Computed values

According to r²SCAN, monoclinic InGa3N3Sb (#6) has a mean distance between the nitrogen site and the 4 closest atoms of 2.100 angstrom. According to r²SCAN, Ga2Al2NSb3 (Cm) has a mean distance between the nitrogen site and the 4 closest atoms of 2.091 angstrom.